Simulation summary

1. Sc2HfO5 (space group Cmcm, No. 63): r²SCAN net moment 0.0 μB per atom
2. Lu2SeS2 (space group P3121): r2SCAN+rVV10 net moment 0.0 μB per atom